rhombohedral NbS2 (niobium disulfide) (space group R-3m, No. 166) by r2SCAN+D3(BJ) -> a-axis length 3.366 Å, lattice parameter c 18.07 Å, crystal density 4.412 g cm⁻³, ⟨dNN⟩ 2.471 Å, mean Nb–neighbor distance (6 nearest neighbors) 2.471 Å; vs experiment: NbS2 (rhombohedral, R3m): density = 4.4 g/cm³ (298 K)